AuCu3-type ScIn3 [Pm-3m], (111) slab, ScIn3 termination above ScIn3 | DFT-r2SCAN | tensile surface stress averaged over directions: 2.5 N/m
orthorhombic SiP2 [Pbam], self-trapped hole (STH) | r2SCAN+rVV10 (remark: no self-trapped carrier was found) | trapping energy: 0.00 eV
GaSb, P migration by the interstitial mechanism, zinc-blende, charge +1 | RPA+ on r2SCAN's orbitals (remark: r2SCAN's gap at that k-point is only 0.34 eV in one structure, and the RPA is unsure at small gaps) | migration barrier (in all three dimensions): 0.62 eV
CaZr2TeO8 [Cmmm], N substituting for O, site 4j at 0 0.28 0.5 | r2SCAN with HSE06 band edges | zero phonon line (hole capture at charge -1): 2.37 eV | relaxation energy (hole capture at charge -1): 1.21 eV | mean phonon energy (hole capture at charge -1): 50 meV | lower bound on the Huang Rhys factor (hole capture at charge -1): 24.4 | classical barrier to nonradiative capture (hole capture at charge -1): 0.28 eV | emission peak if radiative (hole capture at charge -1): 1.16 eV
BaGaN [C2/m], (20-1) surface, ending in Ba over Ga | DFT-r2SCAN | tensile surface stress averaged over directions: 0.1 N/m
α-quartz GeO2, Hf substituting for Ge paired with Hf substituting for Ge | PBE0 | transition level above valence band (+1/0): 1.24 eV
ordered Hg0.5Cd0.5Te [Pmn2_1], (110) slab, HgCdTe2 termination above HgCdTe2 | r2SCAN+rVV10 | surface energy: 0.27 J/m2
NdN [Fm-3m], (210) surface, ending in NdN over NdN | DFT-r2SCAN (remark: 4f levels left out) | theoretical gap at face: 0.12 eV